First-principles data

SrPdS (I4₁md, No. 109) by r²SCAN => conduction-band effective mass 0.14 m0
Cd₃GeS₃Te (Amm2, No. 38), -4.5% biaxial strain in the (001) plane by PBEsol => conduction-band effective mass 0.26 m0
Na₃Mn₂BiO₆ (C2, No. 5) by PBEsol => conduction-band effective mass 1.62 m0
C₁₀H₂₄P₂O₄ (C2/m, No. 12), +1% uniaxial strain along [001] by rVV10 => conduction-band effective mass 1.95 m0
anti-Ruddlesden–Popper Ca₄As₂O (I4/mmm, No. 139), +0.75% biaxial strain in the (100) plane by PBEsol => conduction-band effective mass 0.26 m0
In2YAl2N5 (I-4m2) by r²SCAN+rVV10 => conduction-band effective mass 0.19 m0
Ga₇AsSb₆ (I4̄m2, No. 119) by HSE06 => conduction-band effective mass 0.04 m0
NaGeBiTe3 (P3m1) by rMGGAC => conduction-band effective mass 0.27 m0
SnGeO4 (Cmmm) by mBJ => conduction-band effective mass 0.29 m0
hafnium trisulphide (P2₁/m, No. 11) by r²SCAN+D3(BJ) => conduction-band effective mass 0.65 m0
tI16-B₂CO by AM05 => conduction-band effective mass 0.44 m0
GeSc2Te4 (I-4), on the lattice of GeIn2Te4 by HSE06 => conduction-band effective mass 0.76 m0
Na4CdAs2 (R-3m), +2.4% biaxial strain in the (0001) plane by r²SCAN => conduction-band effective mass 0.18 m0
Sc3IrO6 (R-3), +1% biaxial strain in the (0001) plane by PBEsol (remark: doubtful) => conduction-band effective mass 2.53 m0
C₂₂H₈S₆ (P1̄, No. 2), at 1 GPa by PBEsol+D3(BJ) (remark: doubtful) => conduction-band effective mass 7.07 m0
BeAg₂SnS₄ (I4̄2m, No. 121) by vdW-DF3-opt2 (remark: doubtful: the gap is so narrow that the bands may be inverted) => conduction-band effective mass 0.09 m0
Ca4Bi2O (I4/mmm), +1.5% uniaxial strain along [100], other dimensions held by r²SCAN => conduction-band effective mass 0.25 m0
AgAlGeS₄ (I4̄, No. 82), +2% uniaxial strain along [001] by HSE06 (remark: doubtful) => conduction-band effective mass 0.80 m0
cadmium(II) sulfide (R3m, No. 160), at 3 GPa by r²SCAN+SOC => conduction-band effective mass 0.16 m0 [expt.: CdS (P63mc) at ambient pressure: electron mass 0.2 m_e (at Γ)]
NaAg₃HfTe₄ (P4̄3m, No. 215) by PBEsol => conduction-band effective mass 0.60 m0
HfZrSi₄C₆ (Cm, No. 8), -1% biaxial strain in the (001) plane by HSE06 => conduction-band effective mass 0.33 m0
MgZnS₂ (Pmc2₁, No. 26), -3.6% uniaxial strain along [010] by r²SCAN => conduction-band effective mass 0.25 m0
RbBrCl2 (R-3m), -1% biaxial strain in the (0001) plane by LDA => conduction-band effective mass 0.91 m0
Th4N2As2SO (C222) by LDA (VWN) => conduction-band effective mass 0.35 m0
KH₂PO₃S (Cm, No. 8), +3% biaxial strain in the (001) plane by vdW-DF => conduction-band effective mass 0.46 m0
wurtzite LiBr (P63mc), at 3 GPa by optB88-vdW => conduction-band effective mass 0.38 m0
Cd₃HgS₄ (Amm2, No. 38), +1.5% biaxial strain in the (010) plane, other dimensions held by LDA => conduction-band effective mass 0.09 m0
BaGe₂Te₃ (P3̄m1, No. 164) by r²SCAN => conduction-band effective mass 0.33 m0
Ca₂Al₂Se₃Te₂ (P3̄m1, No. 164) by MGGAC => conduction-band effective mass 0.36 m0
Sn₂SeTe (Cm, No. 8) by rev-vdW-DF2 (remark: doubtful: the gap is so narrow that the bands may be inverted) => conduction-band effective mass 0.17 m0
Na₂Li₂SeTe (P4mm, No. 99) by PBEsol => conduction-band effective mass 0.25 m0
Cs₄Au₂AsP (Amm2, No. 38), -0.8% uniaxial strain along [100] by PBEsol => conduction-band effective mass 0.37 m0